First-principles data

DFT (PBEsol) gives the Si vacancy on Si-terminated C11b WSi2(112) (top atoms shifted to the lowest form found in the cut's own cell) (remark: not checked against measurements; may depend on the cell's size; this form of the face wouldn't be stable in equilibrium; may not be converged with the cell's size) a ΔE_f^eff vs. stoichiometric bulk at 300 °C of 0.90 eV.